Calculated properties

Al9NiMo2 in P1, #1, Va_Al^0 center (site 5 of 5), 36-atom cell by DFT-PBEsol (remark: doubtful: the average over energy may be far from the value at the Fermi level itself, and can even change the other way) -> DOS near E_F (about ±0.4 eV) 0.566 states/eV per atom
Sr5InGe2 in Fmmm, Pb substituting for In, 1 in 4 by DFT-r2SCAN -> DOS near E_F (about ±0.4 eV) 0.670 states/eV per atom
ZnPd4Ba2As3 in P-4m2, #115, Au_Pd center (site 2 of 3), 1 in 16 by r2SCAN-L -> DOS near E_F (about ±0.4 eV) 0.486 states/eV per atom
YCuMnTe3 in Cmcm by DFT (LDA) -> DOS near E_F (about ±0.4 eV) 0.225 states/eV per atom, spin polarisation of the electronic states near the Fermi level 11.64 %, max. atomic spin moment m_s 4.480 μ_B
Al2RuSc3 in P4/mmm, #123, Ni_Ru center, 1 in 4 by vdW-DF-cx -> DOS near E_F (about ±0.4 eV) 0.466 states/eV per atom
B2 CuPd by HLE17 -> DOS near E_F (about ±0.4 eV) 0.326 states/eV per atom
UReB3 in P63/mmc, La substituting for U, 1 in 6 by LDA+SOC -> DOS near E_F (about ±0.4 eV) 0.543 states/eV per atom
SnCu2Au2 in P4/mbm, #127, Al_Sn center, 1 in 6 by r2SCAN+SOC -> DOS near E_F (about ±0.4 eV) 0.270 states/eV per atom
AlLa3O in Cmcm, #63 by TM -> DOS near E_F (about ±0.4 eV) 0.878 states/eV per atom
Hg3Sr in P6_3/mmc, #194, Ba_Sr center, 1 in 6 by HSE12 -> DOS near E_F (about ±0.4 eV) 0.429 states/eV per atom
ZnCuLa4 in P4/mmm, #123, Ni_Cu center, 1 in 4 by DFT-HSE06 -> DOS near E_F (about ±0.4 eV) 0.918 states/eV per atom
theta-TaN, Nb_Ta center, 25% Nb by DFT (LDA) -> DOS near E_F (about ±0.4 eV) 0.094 states/eV per atom
Al2Mg6Ba in P4/mmm, #123, Au_Mg center (14-fold site), 8.33% Au by BLYP -> DOS near E_F (about ±0.4 eV) 0.471 states/eV per atom
C15 Cr2Ti, As_Cr center, 1 in 16 by MN15-L (remark: doubtful: the average over energy may be far from the value at the Fermi level itself, and can even change the other way) -> DOS near E_F (about ±0.4 eV) 0.705 states/eV per atom
Ti4AlSnC2 in P-6m2 by MS2 -> DOS near E_F (about ±0.4 eV) 0.407 states/eV per atom
Al4AgPt3Sr2 in P-4m2, #115, La_Sr center, 1 in 8 by SOGGA -> DOS near E_F (about ±0.4 eV) 0.572 states/eV per atom
AgMgBaGe2 in I-4m2, #119, Zn_Ge center, 1 in 18 by DFT-HSE06 -> DOS near E_F (about ±0.4 eV) 0.235 states/eV per atom
SnTi3 in Pm-3m, #221, Zn_Sn center, 1 in 8 by DFT-PBEsol -> DOS near E_F (about ±0.4 eV) 1.419 states/eV per atom
AgPt4La in F-43m, #216, In_Ag center, 1 in 8 by r2SCAN+rVV10 -> DOS near E_F (about ±0.4 eV) 0.516 states/eV per atom
Y6As2SbBi3 in P-1, #2, Sb_As^0 center, 36-atom cell by r2SCAN+D3(BJ) -> DOS near E_F (about ±0.4 eV) 0.136 states/eV per atom
Ta4C2SbAs in P-6m2, #187, Si_As center, 1 in 4 by DFT-HSE06 -> DOS near E_F (about ±0.4 eV) 0.301 states/eV per atom
Ga3PtZr2 in P6_3/mmc, #194, Va_Pt^0 center, 36-atom cell by DFT-PBEsol -> DOS near E_F (about ±0.4 eV) 0.785 states/eV per atom
Pt2NiCuAl2 in R3m by optB86b-vdW -> DOS near E_F (about ±0.4 eV) 0.552 states/eV per atom
Ni4PdFe4Mn in P4mm, #99, Co_Ni center (site 3 of 4), 25% Co by SCAN+rVV10 -> DOS near E_F (about ±0.4 eV) 0.641 states/eV per atom, spin polarisation of the electronic states near the Fermi level -54.12 %, total spin magnetic moment of the cell 19.42 μ_B, max. atomic spin moment m_s 3.727 μ_B